DFT results

[GGA-PBEsol] ZrSnC₂ in P3m1, No. 156 (remark: doubtful): conduction-band effective mass = 0.65 m_0
[r²SCAN+D3(BJ)] Fr₃YF₆ in I4/m, No. 87: conduction-band effective mass = 0.41 m_0
[TASK] SnSiSe4 in I-4: conduction-band effective mass = 0.87 m_0
[GGA-PBEsol] Be₃Hg₂ZnS₆ in P3m1, No. 156: conduction-band effective mass = 0.18 m_0